PBE0-D3(BJ) gives the gas-phase reaction AgCl(NCMe) → AgCl + MeCN (NCMe: acetonitrile) a r(Ag-N), leaving ligand, reactant geometry of 2.071 Å, a total WMBO to the leaving ligand of 0.30, a relaxed force constant of the dissociating bond of 120 N/m, a net Bader charge on the leaving group in the reactant of 0.08 e and an electronic bond dissociation energy without fragment relaxation of 120 kJ mol⁻¹.